Calculations on the F_{P} defect in cubic GaAl3P4 (P-43m, No. 215) (an ordered alloy) with HSE06 yield a nearest-neighbor F-Al distance (charge state +2) of 1.90 angstrom, an off-center distance of the F dopant, charge state +2 of 0.83 angstrom, a nearest-neighbor F-Al distance (charge state 0) of 1.86 angstrom and an off-center distance of the F dopant, charge state 0 of 1.24 angstrom.